* ordered ScHf0.5Zr0.5N2 (P4/mmm, tetragonal): r2SCAN net spin moment 0.00 μB/atom
* Li2PdBr6 (P-31m): r²SCAN+rVV10 net spin moment 0.00 μB/atom
* Au2AgIn (Pmmn, orthorhombic): r2SCAN net spin moment 0.00 μB/atom
* magnesium acetylide (MgC2) (P4_2/mnm, tetragonal): rev-vdW-DF2 net spin moment 0.00 μB/atom
* Sn2TeS (Pmn21): PBE net spin moment 0.00 μB/atom
* LiRh2In (Fm-3m, cubic): r2SCAN net spin moment 0.00 μB/atom
* boron thiophosphate (BPS4) (I-4, tetragonal): r2SCAN net spin moment 0.00 μB/atom
* MAB phase Mo2AlB2: r2SCAN net spin moment 0.00 μB/atom
* LaTiN2 (R-3m): r²SCAN+rVV10 net spin moment 0.00 μB/atom
* K2ZrAs2O6 (R-3m, rhombohedral): r2SCAN net spin moment 0.00 μB/atom
* delafossite AgAlO2 (R-3m): HSE06 net spin moment 0.00 μB/atom
* K2PtCl6-type rubidium hexachlorotellurate: vdW-DF-cx net spin moment 0.00 μB/atom